Computed values

Q: What does r²SCAN give for monoclinic Ir4Zn5Ga [#12]?
A: The spectral width of the hyperbolic regime is 0.00 eV and the mean interband ε″ (800–2500 nm) is 39.

Task: estimate the r²SCAN result for hexagonal ErCd2 [#191].
Answer: spectral width of the hyperbolic regime 0.00 eV and mean interband ε″ (800–2500 nm) 18

Q: What does r²SCAN give for orthorhombic Mg2Ir2Ga [#71]?
A: The spectral width of the hyperbolic regime is 0.00 eV and the mean interband ε″ (800–2500 nm) is 23.

Task: estimate the r²SCAN result for Ni4AlGe [Pmc21].
Answer: spectral width of the hyperbolic regime 0.00 eV and mean interband ε″ (800–2500 nm) 54